Simulation summary

Calculations on orthorhombic Al1 C3 Ho3 (Pnma) with r2SCAN yield a ρ of 8.66 g/cc and a decomposition energy ΔEd (compound minus competing phases) of 75 meV atom⁻¹.